Task: estimate the LAK on r2SCAN geometries result for an H atom (of a hydroxyl; nearest O at 1.002 and 1.59 Å; its O has Zn at 1.91 Å (which has 4 O), Zn at 1.97 Å (3 O)) at interstitial H (charge -1; as a hydroxyl; nearest metals Zn at 2.4 Å, Zn at 2.5 Å, Zn at 2.7 Å, In at 3.2 Å and Ga at 3.3 Å) in low-density a-InGaZnO₄ (ρ = 5.53 g/cm³) (remark: such values missed their lab check, which had only other elements; a learned potential made the glass; it may ionize in a larger cell; metals trap two of the electrons, and in HSE06 such forms are almost never as stable as charge +1; includes a lasting rearrangement of the glass).
Answer: ²H C_Q 0.186 MHz and EFG asymmetry parameter η 0.07